First-principles data

triclinic Cu3AgAl3 (space group P1), 42% unlike-species pairs, P1 ordering
functional: PET-OMAD-S (machine-learned potential)
formation energy from the elements: -0.12 eV atom⁻¹

orthorhombic ordered Mg1.5Zn0.5Cu (space group Cmmm)
functional: DFT-r2SCAN
formation energy from the elements: -0.08 eV atom⁻¹

monoclinic BaFe2Sb4O14 (space group C2/c)
functional: DFT-PBEsol
formation energy from the elements: -1.30 eV atom⁻¹

HfSnS2Se2 (space group P2/m)
functional: r2SCAN+D3(BJ)
formation energy from the elements: -1.08 eV atom⁻¹

trigonal Y2CAt2 (space group P-3m1)
functional: rev-vdW-DF2
formation energy from the elements: -1.02 eV atom⁻¹

hexagonal BaZrAs2 (space group P63/mmc)
functional: vdW-DF2
formation energy from the elements: -1.12 eV atom⁻¹

orthorhombic Mn2IrCo2PdAl2 (space group Imma)
functional: optPBE-vdW
remark: doubtful: it includes the strain energy of another functional's geometry
formation energy from the elements: -0.40 eV atom⁻¹

monoclinic CsKPH5 (space group Cm)
functional: DFT-PBEsol
formation energy from the elements: -0.10 eV atom⁻¹

CaNiO2 (space group P4/mmm)
functional: DFT-r2SCAN
formation energy from the elements: -2.03 eV atom⁻¹

monoclinic Mg2Si2SbPAs2 (space group C2)
functional: DFT-HSE06
remark: doubtful: it includes the strain energy of another functional's geometry
formation energy from the elements: -0.34 eV atom⁻¹

monoclinic BaSrPt2Zn3 (space group Cm)
functional: DFT-PBEsol
formation energy from the elements: -0.56 eV atom⁻¹

hexagonal Hf6PtAl2 (space group P-62m)
functional: WC
remark: doubtful: it includes the strain energy of another functional's geometry
formation energy from the elements: -0.47 eV atom⁻¹

rhombohedral Pb4HgS5 (space group R-3m)
functional: DFT-r2SCAN
formation energy from the elements: -0.54 eV atom⁻¹

tetragonal Hg2GeSiP4 (space group I-4)
functional: PET-OMat-S (machine-learned potential)
formation energy from the elements: -0.02 eV atom⁻¹

monoclinic Sc3Au2Zn4 (space group C2/m)
functional: PBEsol+D3(BJ)-ATM
formation energy from the elements: -0.57 eV atom⁻¹

trigonal Mo3IrPtAl3 (space group P3), 50% unlike-species pairs, P3 ordering
functional: DFT-r2SCAN
formation energy from the elements: -0.27 eV atom⁻¹

Cu2ZnGeTe4 (space group I-42m)
functional: DFT-HSE06
remark: doubtful: it includes the strain energy of another functional's geometry
formation energy from the elements: -0.30 eV atom⁻¹

orthorhombic NaAcPb2S4 (space group Cccm)
functional: DFT-HSE06
formation energy from the elements: -1.26 eV atom⁻¹

orthorhombic BePb3S3Se (space group Pmmm)
functional: DFT-HSE06
remark: doubtful: it includes the strain energy of another functional's geometry
formation energy from the elements: -0.33 eV atom⁻¹

orthorhombic KIn3I4 (space group Cmmm)
functional: r2SCAN-L
formation energy from the elements: -0.92 eV atom⁻¹

hexagonal TaC (space group P63/mmc), initially wurtzite
functional: DFT (LDA)
formation energy from the elements: -0.45 eV atom⁻¹
lab value: TaC (Fm-3m): formation enthalpy = -35 kcal/mol (298 K)

Y2MnNi4Sb3 (space group P-4m2)
functional: DFT-r2SCAN
formation energy from the elements: -0.65 eV atom⁻¹

trigonal Sn2MoSe2Te4 (space group P3m1)
functional: DFT-HSE06
remark: doubtful: it includes the strain energy of another functional's geometry
formation energy from the elements: -0.02 eV atom⁻¹

monoclinic C6H6N2OTe2 (space group P21)
functional: revTPSS
remark: doubtful: it includes the strain energy of another functional's geometry
formation energy from the elements: 0.08 eV atom⁻¹